{"compound": "intermetallic LiAl", "space_group": "Fd-3m", "system": "randomly distributed Li vacancies, defect-to-lattice-site ratio 6.2:100, corresponding to 12% of the lithium positions", "method": "PBEsol", "shortest distance from Li to the nearest Li [Å]": 2.70, "shortest distance from Li to the nearest Al [Å]": 2.63, "shortest distance from Al to the nearest Al [Å]": 2.63}
{"compound": "amorphous In-Zn oxide (In:Zn = 1:5)", "system": "In atom (neighbours O at 2.13, 2.13, 2.15, 2.17 and 2.18 Å; nearest metal Zn at 2.97 Å; 5.35 Å from the defect) at an O vacancy (charge +1; the missing O was bonded to 4 Zn; nearest metals Zn at 1.9 Å, Zn at 1.9 Å, Zn at 2.0 Å, Zn at 2.1 Å and Zn at 3.5 Å)", "method": "LAK on r2SCAN geometries", "remark": "a learned potential made the glass; it may ionize in a larger cell; this form is never the stable one in HSE06", "net s spin on the atom (in its PAW sphere) [electrons]": 0.001, "net p spin on the atom (in its PAW sphere) [electrons]": 0.000, "net d spin on the atom (in its PAW sphere) [electrons]": 0.000}
{"compound": "zincblende SiGe", "system": "hydrogen–carbon complex (H_{i}–C_{Si}), an ordered alloy, charge 0, spin 1/2, about C3v symmetry, nucleus: C with 1 H at 1.11 Å and 3 Ge at 2.05 Å, part of the defect, 3.27 Å from the atom with the most spin", "method": "r2SCAN on HSE06 geometries", "net spin on the atom (in its Voronoi cell) [electrons]": 0.065}
{"compound": "W(110) (clean surface)", "system": "reaction TiCl4 → TiCl2* + Cl* + Cl* (in which further bonds part too), 1.13 nm² supercell, gas pressure 10 Pa", "method": "transition-state theory on optB88-vdW//r2SCAN+rVV10", "remark": "r2SCAN+rVV10 missed its lab check on sticking probabilities; an upper limit; no saddle was found", "log10 of the reaction probability per collision (250 °C)": 0.0}
{"compound": "RhH(PF3)4(a) → RhH(PF3)3(a) + PF3(a) on phosphorus-precovered rhodium (111) at 5.1 P nm⁻²", "system": "periodic surface cell of 1.57 square nanometres", "method": "RPBE//rev-vdW-DF2", "remark": "it binds differently on the clean surface; the clean surface's cell may differ in width; the clean surface's value is doubtful", "energy of the transition state less that on the clean surface, both relative to the gas [eV]": 0.07}
{"compound": "free pair of neutral zirconium and lanthanum atoms", "system": "lowest-lying state found, measured from the free-atom dissociation limit", "method": "scalar-relativistic r2SCAN", "remark": "not checked against measurements", "interaction energy (0.35 Å apart) [eV]": 8559.1, "interaction energy (0.4 Å apart) [eV]": 5876.4, "interaction energy (0.45 Å apart) [eV]": 4218.9, "interaction energy (0.5 Å apart) [eV]": 3126.1, "interaction energy (0.6 Å apart) [eV]": 1785.2, "interaction energy (0.7 Å apart) [eV]": 1034.3}
{"compound": "zincblende GaP", "system": "substitutional oxygen impurity at the phosphorus site (OP), ground-state structure at each charge state q", "method": "HSE06", "remark": "not checked against measurements", "change in formation energy at a hydrostatic volume change of -1.5% (charge +1, Fermi level at the valence band top) [meV]": -85, "change in formation energy at a hydrostatic volume change of +1.5% (charge +1, Fermi level at the valence band top) [meV]": 78, "change in formation energy at -2% biaxial strain in the (001) plane in the most favourable orientation (charge +1, Fermi level at the valence band top) [meV]": -70, "change in formation energy at +2% biaxial strain in the (001) plane in the most favourable orientation (charge +1, Fermi level at the valence band top) [meV]": 236, "change in formation energy at -1% strain under uniaxial stress along [110] in the most favourable orientation (charge +1, Fermi level at the valence band top) [meV]": -5, "change in formation energy at +1% strain under uniaxial stress along [110] in the most favourable orientation (charge +1, Fermi level at the valence band top) [meV]": 25}
{"compound": "clean (10-10) surface of AlN", "system": "surface N atom (bonded to H and 3 Al; level with the adsorbate-free surface's top heavy atom) beside reacted HF (split into F (on Al) and H (on N)), θ = 1.08 nm⁻²", "method": "r2SCAN ΔSCF on r2SCAN+rVV10 geometries", "remark": "its lab check passed, but had no case like this; other products may be lower", "core-level N 1s binding energy (from the vacuum level of the adsorbate-free surface, calibrated to one measured line) [eV]": 402.30, "core-level N 1s binding-energy shift (relative to the substrate's own line) [eV]": 1.19, "initial-state part of the N 1s shift (relative to the substrate's own line) [eV]": 0.36, "final-state (screening) part of the N 1s shift (relative to the substrate's own line) [eV]": 0.83}
{"compound": "gaseous IrCp(CO)(N2)", "method": "PBE0-D3(BJ)", "dipole moment [D]": 3.47, "HOMO energy [eV]": -5.66, "calculated HOMO-LUMO gap [eV]": 4.90, "zero-point energy [kJ/mol]": 267.0, "standard entropy at 298 K [J/(mol K)]": 413, "harmonic wavenumber of the strongest infrared band [cm-1]": 2087}
{"compound": "ZrCpCl adsorbed on Si-terminated ZrSi2(021) (axes c < a < b)", "method": "r2SCAN+rVV10//rev-vdW-DF2", "remark": "the same calculation in rev-vdW-DF2 missed its lab check", "formation energy (against Zr(s), CH4(g), HCl(g) and H2(g)) [eV]": 1.64}
{"compound": "12.5% Ce-substituted monoclinic ZrO2, P21/c, with dopant layers occupying successive neighbouring cation planes perpendicular to c of the polar phase", "system": "unstrained Zr28Ce4O64 supercell", "method": "LDA", "shortest edge of the pseudocubic cell [Å]": 5.134, "middle edge of the pseudocubic cell [Å]": 5.229, "longest edge of the pseudocubic cell [Å]": 5.278}
{"compound": "deprotonation of C5H12NO2S⁺ to C5H11NO2S and H⁺ in aqueous solution", "system": "ligand, in any protonation state: L-methioninate", "method": "ωB97M-V/SMD//B3LYP-D4 with 12 explicit outer waters", "remark": "the method's mean absolute error on like measurements is 1.1 log units", "pKa at 25 °C": 0.7, "standard Gibbs energy of reaction at 25 °C [kJ/mol]": 4.1}
{"compound": "amorphous oxide with a metal composition of In:Ga:Zn = 1:3:2", "system": "O atom (bonded to 2 In, 1 Ga and 1 Zn at 1.81 to 2.31 Å), sample 3, generated by quenching, no defect introduced", "method": "LAK on r2SCAN geometries", "remark": "such values missed their lab check; a learned potential made the glass; the sign means little, as η is near 1", "quadrupole coupling C_Q of ¹⁷O [MHz]": 3.06}
{"compound": "SiO2/4H-SiC (polar faces)", "system": "Si atom (bonded to 3 O at 1.59 to 1.77 Å and 1 C at 1.87 Å; 2.5 Å from the defect's centre; 1.0 Å into the amorphous SiO2 from the interface at the C face (000-1) of 4H-SiC) at interstitial C (charge +2; 1.9 Å into the amorphous SiO2 from the interface at the C face (000-1) of 4H-SiC) in a stack", "method": "HSE06 ΔSCF", "remark": "atoms' shifts narrowly missed their lab check; one small model of the interface; the frozen core made Si's shifts 12% too large in test molecules", "core-level Si 2p binding-energy shift (relative to the same atom without the defect) [eV]": 2.39}
{"compound": "bixbyite In2O3", "system": "oxygen–tungsten complex (O_{i}–W_{In}), q = +3, 6-fold coordinated In site, host In–O bond lengths 2.13–2.23 Å", "method": "r²SCAN", "remark": "such values missed their lab check", "initial-state O 1s binding-energy shift from the perfect crystal (one atom 1.0 Å from the defect's centre) [eV]": 3.71, "initial-state O 1s binding-energy shift from the perfect crystal (one atom 1.5 Å from the defect's centre) [eV]": 4.09, "initial-state O 1s binding-energy shift from the perfect crystal (one atom 2.0 Å from the defect's centre) [eV]": 2.15, "initial-state O 1s binding-energy shift from the perfect crystal (one atom 2.1 Å from the defect's centre, the lower in value of 2 sorts there) [eV]": 1.65, "initial-state O 1s binding-energy shift from the perfect crystal (one atom 2.1 Å from the defect's centre, the higher in value of 2 sorts there) [eV]": 1.87, "initial-state O 1s binding-energy shift from the perfect crystal (one atom 2.7 Å from the defect's centre) [eV]": 1.80}
{"compound": "rutile polymorph of TiO2", "system": "(001) film at +0.5% biaxial strain, space group I212121, the ideal rutile cell's axes a ≤ b, single domain at 0 K and fixed strain", "method": "PBEsol", "remark": "the same calculation in r2SCAN+rVV10 missed its lab check; its symmetry isn't settled; undoped rutile TiO2 comes out much too soft", "permittivity between fields of ±1 MV/cm (normal to the film)": 447, "polarization induced by 1 MV/cm (normal to the film) [μC/cm²]": 39.49, "energy density stored at 1 MV/cm (normal to the film) [J/cm³]": 12.39}
{"compound": "lanthanum aluminum germanide LaAlGe", "space_group": "I41md", "system": "r2SCAN-optimized geometry", "method": "r2SCAN with spin–orbit coupling + Boltzmann transport with a constant mean free path", "remark": "not checked against measurements", "transverse orbital magnetoresistance Δρ/ρ (averaged over three axes, with field times mean free path at 100 T nm) [%]": 10, "transverse orbital magnetoresistance Δρ/ρ (averaged over three axes, with field times mean free path at 1000 T nm) [%]": 290, "longitudinal orbital magnetoresistance Δρ/ρ (averaged over three axes, with field times mean free path at 100 T nm) [%]": 2.2, "longitudinal orbital magnetoresistance Δρ/ρ (averaged over three axes, with field times mean free path at 1000 T nm) [%]": 23}
{"compound": "tungsten cobalt phosphide WCoP", "space_group": "Pnma", "system": "relaxed using the r2SCAN functional, b the shortest axis and c the longest", "method": "r2SCAN + Boltzmann transport with a constant mean free path", "remark": "this method missed its lab check; the mean Hall coefficient's sign depends on the scattering that is assumed; the bands' parts of the mean Hall coefficient nearly cancel, so unequal scattering could change even its sign; so anisotropic that a polycrystal's value can lie far from the mean", "ordinary weak-field Hall coefficient at 295 K (negative if electron-like) (field along a) [×10⁻¹⁰ m³/C]": 1.39, "ordinary weak-field Hall coefficient at 295 K (negative if electron-like) (field along b) [×10⁻¹⁰ m³/C]": -4.54, "ordinary weak-field Hall coefficient at 295 K (negative if electron-like) (field along c) [×10⁻¹⁰ m³/C]": -0.926, "ordinary weak-field Hall coefficient at 295 K (negative if electron-like) (averaged over directions) [×10⁻¹⁰ m³/C]": -1.36}
{"compound": "a-SiO2 (4.1 OH/nm²)", "system": "reaction O-[C5H13O2Si]* + HfI4 → O-HfI3* + [C5H13O2Si]I at a full inhibitor layer of trimethoxy(propyl)silane (bound by Si(nPr)(OMe)3 + H* → SiC5H13O2* + CH4O; 2.8 per nm²), less one molecule per cell,, 1.45 nm² periodic slab model", "method": "optB88-vdW//r2SCAN+rVV10", "remark": "not checked against measurements; one patch of a glass that a learned potential made; the slab has a lower form", "transition-state energy (relative to the separated reactants) [eV]": 0.65, "activation barrier (from the adsorbed state) [eV]": 2.06, "reaction energy (from the separated reactants to the adsorbed products) [eV]": -0.48, "reaction energy (from the separated reactants to the separated products) [eV]": 0.56}
{"compound": "fluorinated α-Al2O3(0001), with 15.3 F per nm²", "system": "reaction AlCl* + F* + HCl(g) → AlCl2* + HF(g) at a top Al atom (originally bonded to 3 O and 3 F), 1.37 nm² cell", "method": "RPBE//r2SCAN+rVV10", "remark": "not checked against measurements; a state may be metastable", "reaction energy of the ligand's uptake [eV]": 1.49}
{"compound": "electron-induced fragmentation of gas-phase BaI into I⁺, a neutral barium atom and 2 outgoing electrons", "method": "ωB97M-V//ωB97X-D3(BJ)", "remark": "not checked against measurements; the neutral has a lower form", "thermochemical threshold energy at 0 K [eV]": 13.38}
{"compound": "rhombohedral BaTiO3", "space_group": "R3m", "system": "substitutional gallium impurity at the titanium site (GaTi)", "method": "r2SCAN with HSE06 band edges + a polaron self-interaction correction", "remark": "a charge may not be stable; such peaks were too low in GaN; this method missed its lab check on levels", "emission peak if radiative (electron capture at charge 0) [eV]": 2.55}
{"compound": "amorphous HfO2 with 6.7 OH per nm²", "system": "MoOF4 adsorbed, 1.19 nm² cell", "method": "transition-state theory on HSE06-D3(BJ)//r2SCAN+rVV10", "remark": "not checked against measurements; includes a rearrangement of the surface; one patch of a glass that a learned potential made; the adsorbed molecule has a nearly broken bond", "Arrhenius activation energy of molecular desorption (250 °C) [eV]": 2.21, "log10 of the rate constant of molecular desorption in s⁻¹ (150 °C)": -8.5, "log10 of the rate constant of molecular desorption in s⁻¹ (250 °C)": -3.4, "log10 of the rate constant of molecular desorption in s⁻¹ (350 °C)": 0.0, "log10 of the rate constant of molecular desorption in s⁻¹ (450 °C)": 2.4}
{"compound": "Mo(110) (clean surface)", "system": "reaction Ta(NMe2)5 → TaC8H23N4* + C2H6N* + H* (in which further bonds part too; Ta(NMe2)5 = pentakis(dimethylamido)tantalum), 1.12 nm² supercell, gas pressure 10 Pa", "method": "transition-state theory on rev-vdW-DF2//r2SCAN+rVV10", "remark": "this method missed its lab check on sticking probabilities; a lower path may exist; other bonds change too", "log10 of the reverse rate constant in s⁻¹ (250 °C)": -9.2, "log10 of the reaction probability per collision (250 °C)": 0.0}